{"formula": "non-crystalline InGaZnO₄", "case": "Ga atom (bonded to 5 O; 3.59 Å from the defect) at an O vacancy holding one H (charge +1; as H on metal; the missing O was bonded to 1 In, 2 Ga and 1 Zn; nearest metals Zn at 2.0 Å, Ga at 2.2 Å, In at 2.3 Å, Zn at 3.3 Å and Ga at 3.4 Å)", "xc": "HSE06 on r²SCAN geometries", "remark": "such values missed their lab check; a learned potential made the glass; includes a lasting rearrangement of the glass", "quadrupole coupling C_Q of ⁷¹Ga [MHz]": 15.9}